Simulation summary

| Formula | Space group | Case | Method | Remark | E_vac − E_VBM [eV] |
|---|---|---|---|---|---|
| UN2 | Fm-3m | (111) surface, 15.1 Å film | rSCAN | - | 5.66 |
| (110) Rb2CaBr4 surface | C2/m | 8.2 Å film | DFT-r2SCAN | - | 6.54 |
| (11-20) Ga2Al2NP3 surface | P3m1 | 3.7 Å film | SCAN+rVV10 | - | 6.09 |
| (010) SbAlTe3 surface | P2_1/m | 4.0 Å film | DFT-r2SCAN | - | 5.65 |
| (100) high-temperature BaGeO3 surface | - | 4.6 Å film | DFT-r2SCAN | - | 5.95 |
| (010) KCl2 surface | C2/m | 4.3 Å film | TPSS | - | 6.37 |
| (100) RbKMgH4 surface | I4mm | 8.1 Å film | DFT-PBEsol | - | 3.47 |
| (010) LaTeO4F surface | C2/m | 7.6 Å film | HISS | - | 9.30 |
| Ca3SnSe4 | - | (110)-oriented slab, about 12 Å thick ({100} on the underlying cubic axes), with Mg for the outermost Ca | HISS | - | 5.07 |
| Ge3O4 | Pbam | (010) surface, 8.4 Å film | DFT-r2SCAN | - | 6.06 |
| (11-20) alpha-Zr2N2S surface | - | 3.6 Å film | TPSS | - | 4.63 |
| RbScS2 | - | (11-20)-oriented slab, about 10 Å thick, with K for the outermost Rb | DFT (LDA) | - | 4.60 |
| YTlGeBr6 | - | (11-20) film, about 14 Å thick (on the ordered crystal's own axes) | DFT-HSE06 | - | 6.91 |
| (010) ordered Zr0.75Ti0.25O2 surface | Cmmm | 10.2 Å film | r²SCAN+D3(BJ)-ATM | - | 7.05 |
| (010) monoclinic TbHO2 surface | - | 7.3 Å film | DFT-PBEsol | - | 2.46 |
| ZrSnPtS6 | Cm | two-dimensional (2D) nanosheet, 2 layers | optB88-vdW | - | 6.70 |
| (010) SrAuSbTe3 surface | P2_1/m | 8.8 Å film | DFT-PBEsol | - | 4.62 |
| MgCu2SiS4 | I-42m | (100) surface, 10.8 Å film | DFT-PBEsol | - | 5.78 |
| (010) ordered Si0.5Ge0.25Sn0.25 surface | Fmm2 | 14.5 Å film, hydrogen-capped | mTASK | - | 4.15 |
| (001) Ag2S surface | P2_12_12_1 | 10.6 Å film | SOGGA | - | 5.29 |
| (010) BaCu2Sb2Se6 surface | P-1 | 13.6 Å film | DFT-PBEsol | - | 5.34 |
| Sb6STe8 | Cm | sheet, 1 layer | MS0 | doubtful | 5.21 |
| RbLiCl2 | P4/nmm | (100) surface, 11.8 Å film | v2-sregTM | - | 6.57 |
| Ga2S3 | Cmc2_1 | two-dimensional (2D) nanosheet, 2 layers | mBEEF | - | 7.19 |